Simulation summary

interfacial P at coincident Cu(111)/Ti(0001), 0.66 nm² of interface per solute atom, supercell with 4:3 surface cells, rotation angle 30°, in-plane strains in Ti of -0.6% and -0.6%; DFT (r2SCAN) (remark: not checked against measurements; an idealized interface, with no sites tried inside the Ti; the conductor would break within itself first); E_seg,FS (solute, bulk Cu substitutional site to Cu fracture surface, negative if bound) -1.02 eV